Compound	Case	Functional	Remark	¹¹⁵In quadrupolar coupling constant C_Q [MHz]
amorphous indium-zinc oxide (1:3 In:Zn)	In atom (bonded to 5 O at 2.09 to 2.25 Å), undefected host, quenched structure no. 7	LAK on r²SCAN geometries	such values missed their lab check, which had only other elements; a learned potential made the glass	278